With PET-OMAD-S (machine-learned potential), we obtain for Cd3HgSe3Te (P3m1) a Hill-averaged shear modulus GH of 13.65 GPa, a Young's modulus (Voigt–Reuss–Hill average) of 37.38 GPa, a second-order elastic constant C11 of 66.53 GPa, a second-order elastic constant C12 of 41.22 GPa, a second-order elastic constant C13 of 33.64 GPa and a second-order elastic constant C33 of 78.13 GPa.